Calculated properties

Measurements on Mg2SiO4 (forsterite, Pnma) find a formation enthalpy of -2178.5 kJ/mol, or -3.2255 eV/atom (298 K). r2SCAN predicts that Mg2SiO4 [Cmc2_1] has an E_form of -2.87 eV/atom.